Q: What does HSE06-D3(BJ)//r2SCAN+rVV10 give for the reaction AsH3(g) → AsH2* + H* (dissociative adsorption; AsH2 goes to the As atom and H to the Si atom) at the two atoms of one dimer (bare Si and bare As) on bare silicon (001) wafer surface, 2×1 reconstructed (2.36 nm² cell) (remark: not checked against measurements; its electronic state is in doubt; the adsorbed state is at another site)?
A: The adsorption energy before reaction (negative if bound) is -1.22 eV.

Task: estimate the ωB97M-V//r2SCAN+rVV10 result for the reaction GeH3SiH3(g) + H* → GeH3* + SiH4(g) (exchange with a surface group; the two bonds swap partners) at a surface Sn atom next to Ge on H/Ge(001)-(2×1) (2.56 nm² cell) (remark: not checked against measurements).
Answer: adsorption energy before reaction (negative if bound) -0.47 eV and reaction energy (from the separated reactants to the separated products, at the best site found) -0.54 eV

Task: estimate the rev-vdW-DF2//r2SCAN+rVV10 result for the reaction Zr-O-H* + SiMe3(NMe2) → Zr-O-SiMe3* + HNMe2 (next cycle's ligand exchange; following O-H* + ZrCl4 → O-ZrCl3* + HCl and then O-ZrCl3* + H2O → O-ZrCl2(OH)* + HCl and then O-ZrCl2(OH)* + H2O → O-ZrCl(OH)2* + HCl and then O-ZrCl(OH)2* + H2O → O-Zr(OH)3* + HCl; the grafted Zr is bonded to one O and one OH of the surface) on α-cristobalite SiO2(101) with 4.9 single silanols per nm² (1.63 nm² cell) (remark: not checked against measurements).
Answer: adsorption energy before reaction (negative if bound) -0.85 eV, reaction energy (from the separated reactants to the separated products) -0.90 eV, reaction energy (from the separated reactants to the separated products, at the best site found) -1.00 eV, reaction energy (from the separated reactants to the adsorbed products, before desorption) -1.25 eV and desorption energy of the gaseous product 0.35 eV

Task: estimate the rev-vdW-DF2//r2SCAN+rVV10 result for the reaction N-H* + SiMe4 → N-SiMe3* + CH4 (first ligand exchange) on β-phase Si3N4(0001) at coverages of 6.0 NH2 nm⁻² and 6.0 NH nm⁻² (1.50 nm² cell) (remark: not checked against measurements).
Answer: adsorption energy before reaction (negative if bound) -0.39 eV, reaction energy (from the separated reactants to the separated products) -0.90 eV, reaction energy (from the separated reactants to the adsorbed products, before desorption) -1.03 eV and desorption energy of the gaseous product 0.13 eV

Q: What does r2SCAN+rVV10 give for the etch step (*Ge)Ge(OH)3 + HF(g) → *GeH + GeF(OH)3(g) (HF breaking the last Ge-Ge back bond; once the site has reacted with 2 H2O) on H-terminated Ge(111) (one H per surface Ge atom) (1.25 nm² cell) (remark: not checked against measurements)?
A: The adsorption energy before reaction (negative if bound) is -0.57 eV.

Q: What does HSE06-D3(BJ)//r2SCAN+rVV10 with a CCSD(T) cluster correction give for the etch step (*C)3Si• + CH3Cl(g) → (*C)3SiCl + CH3(g) (the dangling bond taking Cl from CH3Cl) on hydrogen-terminated 4H-SiC(0001) with one Si-H bond per top-layer Si atom (0.98 nm² cell) (remark: not checked against measurements; on the hexagonally stacked one of this polytype's two terraces)?
A: The adsorption energy before reaction (negative if bound) is -0.21 eV, the reaction energy (from the separated reactants to the separated products) is -1.31 eV, the reaction energy (from the separated reactants to the adsorbed products, before desorption) is -1.41 eV and the desorption energy of the gaseous product is 0.10 eV.

Task: estimate the rev-vdW-DF2//r2SCAN+rVV10 result for the etch step CH3Cl(g) → CH3 (on 1 Si) + Cl (on 1 Si) (CH3Cl breaking its C-Cl bond) on clean Si(111) (2×2) surface with adatoms and rest atoms (1.54 nm² cell) (remark: not checked against measurements).
Answer: adsorption energy before reaction (negative if bound) -0.36 eV and reaction energy (from the separated reactants to the product) -3.12 eV

Task: estimate the RPBE//r2SCAN+rVV10 result for the etch step HCl(g) → Cl (on 1 In) + H (on 1 As) (HCl splitting its H-Cl bond, starting over In and As) on pristine In0.5Ga0.5As(110) (1.46 nm² cell) (remark: not checked against measurements; the alloy is an ordered stand-in).
Answer: adsorption energy before reaction (negative if bound) -0.06 eV, reaction energy (from the separated reactants to the product) -0.59 eV and energy of the same dissociation (from the separated reactants to its lowest product found, which may be bonded otherwise than in the equation) -0.69 eV

Task: estimate the r2SCAN+rVV10 result for the reaction AlMe3 → AlMe2* + Me* (dissociative adsorption) on adsorbate-free Ti(0001) (1.19 nm² cell) (remark: not checked against measurements; r2SCAN+rVV10's magnetism here may be an artefact).
Answer: adsorption energy before reaction (negative if bound) -2.37 eV and reaction energy (from the separated reactants to the product, at the best site found) -2.79 eV

Task: estimate the RPBE//r2SCAN+rVV10 result for the reaction N2H4 → NHNH2* + H* (dissociative adsorption) on bare amorphous InGaZnO4 (1.16 nm² cell) (remark: not checked against measurements; one patch of a glass that a learned potential made).
Answer: adsorption energy before reaction (negative if bound) -1.26 eV, reaction energy (from the separated reactants to the product) -0.44 eV and reaction energy (from the separated reactants to the product, at the best site found) -0.92 eV

Q: What does rev-vdW-DF2//r2SCAN+rVV10 give for the reaction In(CH3)3(g) → In(CH3)2* + CH3* (dissociative adsorption; In(CH3)2 goes to the P atom and CH3 to the In atom) at two bonded surface atoms (bare In and bare P) on clean InP(111)A-(2×2) surface (1.80 nm² cell) (remark: not checked against measurements)?
A: The adsorption energy before reaction (negative if bound) is -0.74 eV and the reaction energy (from the separated reactants to the product) is -1.41 eV.

Task: estimate the r2SCAN+rVV10 result for the reaction N2H4 → NHNH2* + H* (dissociative adsorption) on TiN(100) clean surface (1.16 nm² cell) (remark: not checked against measurements; its electronic state is in doubt).
Answer: adsorption energy before reaction (negative if bound) -1.20 eV, reaction energy (from the separated reactants to the product) -0.54 eV and reaction energy (from the separated reactants to the product, at the best site found) -1.13 eV

Task: estimate the r2SCAN+rVV10 result for the reaction B(CH3)3(g) → B(CH3)2* + CH3* (dissociative adsorption) at the two atoms of one dimer (bare C and bare C) on otherwise H-covered diamond(001)-2×1 (1.01 nm² cell) (remark: not checked against measurements).
Answer: adsorption energy before reaction (negative if bound) -0.38 eV and reaction energy (from the separated reactants to the product) -2.33 eV

Task: estimate the HSE06-D3(BJ)//r2SCAN+rVV10 result for the etch step *Al + *OH + HI(g) → *Al-I + H2O(g) (HI turning OH into H2O) on amorphous Al2O3 surface with an OH density of 7.2 nm⁻² (1.11 nm² cell) (remark: not checked against measurements; one patch of a glass that a learned potential made; the surface is metastable, as it has a lower form).
Answer: adsorption energy before reaction (negative if bound) -0.54 eV and reaction energy (from the separated reactants to the separated products, at the best site found) -0.64 eV

Task: estimate the ωB97M-V//r2SCAN+rVV10 with a CCSD(T) cluster correction result for the reaction Si-H* + SiCl4 → Si-SiCl3* + HCl (ligand exchange on a hydrogen-ended surface) on Si0.5Ge0.5(100)-(2×1), with one H on each dimer atom (1.22 nm² cell) (remark: not checked against measurements; one random arrangement of the alloy).
Answer: adsorption energy before reaction (negative if bound) -0.38 eV, reaction energy (from the separated reactants to the separated products) 0.36 eV, reaction energy (from the separated reactants to the adsorbed products, before desorption) 0.18 eV and desorption energy of the gaseous product 0.17 eV

Q: What does RPBE//r2SCAN+rVV10 give for the ligand transfer F* + SnCl4 → Cl* + SnFCl3, which hands Cl to a top Hf atom (originally bonded to 6 F) on HfF4 (100) (1.52 nm² cell) (remark: not checked against measurements)?
A: The adsorption energy before reaction (negative if bound) is 0.63 eV, the reaction energy (from the separated reactants to the separated products) is 0.65 eV, the reaction energy (from the separated reactants to the adsorbed products, before desorption) is 1.03 eV and the desorption energy of the gaseous product is -0.38 eV.